InAl5As3Sb3 in P3m1, trigonal was studied in SevenNet-l3i5 (machine-learned potential), where its minimum optical phonon frequency ω_min at the Γ point (imaginary modes negative) equals 29.62 cm-1.
Within GGA-PBEsol, Ag2CdGeSe2Te2 in Fmm2 (on the lattice of Ag2CdSiSe2Te2) is found to have a mean nearest-neighbour (NN) spacing of 2.526 Å and an average Ge-site bond length (4 nearest neighbors) of 2.497 Å.
Within N12, MgAlGaSnAs4 in I-4, tetragonal (under 4 GPa pressure) (remark: without LO-TO splitting) is found to have a highest Γ-point phonon frequency of 362 cm-1.
HfZrTiSe5S in Cm was studied in r2SCAN+D3(BJ), where its ρ equals 5.746 g/cc, its mean nearest-neighbour (NN) spacing equals 2.568 Å, its lattice parameter along the a axis equals 13.85 Å, its lattice parameter b equals 3.678 Å, its cell length c equals 8.808 Å and its angle β between the conventional lattice vectors a and c equals 106.4 degrees.
BaIn2Te4 in Cccm, orthorhombic was studied in DFT-LDA, where its calculated minimum direct band gap equals 1.050 eV.
HgIn2PbBr4 in C2/m, monoclinic was studied in HSE, where its calculated energy gap equals 1.9 eV.
PbS2 in I4/mcm, tetragonal (+3.6% [100] uniaxial strain, lateral dimensions fixed) was studied in DFT-LDA, where its strain energy equals 7.604 meV per atom and its σ (uniaxial, tension positive) equals 2.948 GPa.
Ca2AlF8 in C2/m (+1.5% shear strain between [100] and [010]) was studied in GGA-PBEsol (remark: without LO-TO splitting), where its highest Γ-point phonon frequency equals 604 cm-1.